DFT results

crystal; space group; functional; result
tetragonal Cd1 S5 Sn4; I4, No. 79; PBEsol; "Voigt–Reuss–Hill shear modulus 24.36 GPa; VRH Young's modulus 63.82 GPa; elastic constant C11 119.0 GPa; elastic constant C12 41.76 GPa; elastic constant C13 16.29 GPa; elastic constant C33 119.5 GPa"
orthorhombic C3 Mo2 N1 Ti2; Cmmm, No. 65; PET-MAD-S 1.6 (machine-learned potential); "Voigt–Reuss–Hill shear modulus 134.6 GPa; VRH Young's modulus 346.1 GPa; νH 0.285; polycrystalline longitudinal elastic wave velocity vl 8.078 km s⁻¹; transverse wave speed cT in a polycrystalline solid 4.427 km s⁻¹; Debye temperature from elastic constants 677.5 K"
rhombohedral H2 Hf1 Te1; R3m, No. 160; PET-OMAD-S (machine-learned potential); "Voigt–Reuss–Hill shear modulus 78.57 GPa; VRH Young's modulus 183.8 GPa; elastic constant C11 210.6 GPa; elastic constant C12 23.87 GPa; elastic constant C13 34.75 GPa; elastic constant C33 228.8 GPa"
trigonal Co2 Ge2 Hf1 Zn1; P-3m1, No. 164; MACE-MPA-0 (machine-learned potential); "Voigt–Reuss–Hill shear modulus 52.88 GPa; VRH Young's modulus 140.8 GPa; elastic constant C11 260.5 GPa; elastic constant C12 121.8 GPa; elastic constant C13 94.11 GPa; elastic constant C33 162.7 GPa"
monoclinic ordered LiGaS1.5Se0.5; C2, No. 5; PET-OMat-S+D3(BJ) (machine-learned potential); "Voigt–Reuss–Hill shear modulus 21.89 GPa; VRH Young's modulus 56.91 GPa; maximum phonon frequency at Γ (simulation cell) 405.1 1/cm; νH 0.300; polycrystalline longitudinal elastic wave velocity vl 4.767 km s⁻¹; transverse wave speed cT in a polycrystalline solid 2.550 km s⁻¹"
trigonal Mg1 Pb3 Se6 Sn2; P3m1, No. 156; PBEsol; "Voigt–Reuss–Hill shear modulus 29.70 GPa; VRH Young's modulus 75.73 GPa; elastic constant C11 90.85 GPa; elastic constant C12 33.16 GPa; elastic constant C13 43.33 GPa; elastic constant C33 83.22 GPa"
rhombohedral C1 Pd1 V2; R3m, No. 160; PET-OMat-S (machine-learned potential); "Voigt–Reuss–Hill shear modulus 81.57 GPa; VRH Young's modulus 214.0 GPa; elastic constant C11 330.8 GPa; elastic constant C12 104.6 GPa; elastic constant C13 123.4 GPa; elastic constant C33 344.4 GPa"
monoclinic ordered SrIrZn1.5Cd0.5; Pm, No. 6; MACE-MPA-0 (machine-learned potential); "Voigt–Reuss–Hill shear modulus 18.74 GPa; VRH Young's modulus 50.27 GPa; maximum phonon frequency at Γ (simulation cell) 199.4 1/cm; mixing energy relative to SrIrZn2 and SrIrCd2 in the R3m structure 24.17 meV per atom; νH 0.341; polycrystalline longitudinal elastic wave velocity vl 3.211 km s⁻¹"